First-principles data

We ran HSE on interstitial germanium (Ge_i) diffusion in cubic boron arsenide (#216) (path: the lowest for long-range travel, charge 0) (remark: not checked against measurements) and found that its migration energy is 2.01 eV, its migration volume (positive if pressure raises the barrier) is -3.0 Å^3, its biaxial strain sensitivity of the activation energy for migration, (001) plane, tension positive, signed minimum over orientations is -49 meV/%, its highest slope of migration energy vs. tensile biaxial strain in the (001) plane among hop orientations is 167 meV/%, its minimum strain derivative of the migration barrier over orientations, uniaxial stress along [110] (tensile strain positive) is -85 meV/% and its largest (most positive) strain coefficient of the migration energy among orientations, under uniaxial tension along [110] is 131 meV/%. We ran PBEsol on r2SCAN geometries on Re migration by the interstitial mechanism in TiC (Fm-3m) (remark: not checked against measurements) and found that its 3D migration barrier is 1.22 eV, its highest saddle-point energy along the Re diffusion path relative to bulk Re is 10.32 eV, its energy of the true interstitial relative to the lowest-energy configuration, in which it occupies a host site is 0.14 eV and its migration barrier for purely interstitial diffusion, without occupying a host lattice site is 1.55 eV. When interstitial iridium (Ir_i) diffusion in WC (tungsten carbide) (#187) is calculated with RPBE on r2SCAN geometries (remark: not checked against measurements), the Em in the (001) plane is 0.80 eV, the Em (3D), upper bound is 3.52 eV and the highest saddle-point energy along the Ir diffusion path relative to bulk Ir is 12.02 eV. We ran r²SCAN on diffusion of the interstitial F along the coincidence interface of Si-terminated CoSi2(111) with β-Si3N4(0001) (matched at 4:1 surface cells, rotated by 0°, Si3N4 strained by -1.2% and -1.2%) (remark: this method missed its lab check; an idealized interface; depends on the coverage, as the cell is narrow) and found that its energy barrier to migration along [-101] is 1.48 eV and its energy barrier to migration along [1-21] is 1.48 eV. We ran PBEsol on r2SCAN geometries on Rh migration by the interstitial mechanism in Ni3Si (Pm-3m) (remark: not checked against measurements) and found that its Em in the (010) plane is 1.33 eV, its 3D migration barrier is 1.47 eV and its highest saddle-point energy along the Rh diffusion path relative to bulk Rh is 5.09 eV. When Σ3 (111)[1-10] symmetric tilt grain-boundary diffusion of the substitutional W–vacancy pair, vacancy on Ni sites, in CsCl-type NiAl is calculated with GGA-PBEsol (remark: not checked against measurements; a path might leave an antisite behind; a lower path may exist), the energy barrier to migration along [1-10] is 2.54 eV, the energy barrier to migration along [11-2] is 2.54 eV, the lowest-direction migration energy relative to bulk is -0.04 eV and the migration barrier in the easiest direction minus the bulk's, plus the segregation energy is -0.61 eV. When interstitial gallium (Ga_i) diffusion in VN (vanadium mononitride) (#187) is calculated with RPBE on r2SCAN geometries (remark: not checked against measurements), the 3D migration barrier is 1.61 eV and the highest saddle-point energy along the Ga diffusion path relative to bulk Ga is 12.05 eV. We ran PBEsol on r2SCAN geometries on beryllium diffusion via vacancies in WSi2 (tungsten disilicide) (#139) (replacing silicon, with a silicon-site vacancy as its partner) (remark: not checked against measurements; activation energies built on it missed their lab check) and found that its Em in the (001) plane is 0.70 eV, its Em (3D), upper bound is 1.52 eV and its peak energy of the highest impurity–vacancy exchange step, measured from the most strongly bound impurity–vacancy pair is 0.70 eV.